Computed values

When rhombohedral ordered Ge<sub>0.3</sub>Si<sub>0.7</sub> (R3m) (at 3 GPa) is calculated with MACE-MPA-0 (machine-learned potential), the V/N is 20.5 Å^3/atom.